First-principles data

[r²SCAN+rVV10] lone indium atom on a free-standing one-layer 1H-MoTe2 membrane with one missing Te atom in the top face, where it lands from above, in a periodic sheet of 62 atoms: highest filled level relative to the vacuum (on the atom's side) = -5.04 eV, lowest empty level relative to the vacuum (on the atom's side) = -4.18 eV